Computed values

Task: estimate the r2SCAN result for Hf3Hg2N2 (R-3m).
Answer: shear modulus 66 GPa and Young's modulus 175 GPa

Task: estimate the r2SCAN result for CmN (Fm-3m).
Answer: shear modulus 97 GPa and Young's modulus 238 GPa

Q: What does r2SCAN+rVV10 give for BeZn15 (P-6m2)?
A: The shear modulus is 52 GPa and the Young's modulus is 131 GPa.

Task: estimate the r2SCAN+U result for alpha-CuN2O6.
Answer: shear modulus 12 GPa and Young's modulus 28 GPa

Q: What does r2SCAN+rVV10 give for CdIn2GeP4 (Pmn21)?
A: The shear modulus is 36 GPa and the Young's modulus is 92 GPa.

Q: What does r2SCAN+U give for CaMn2O4 (Pbcm)?
A: The shear modulus is 79 GPa and the Young's modulus is 196 GPa.

Task: estimate the r2SCAN result for B16OsV15 (P-4m2).
Answer: shear modulus 238 GPa and Young's modulus 562 GPa

Q: What does r2SCAN give for C2Hg2Zr3 (R-3m)?
A: The shear modulus is 64 GPa and the Young's modulus is 164 GPa.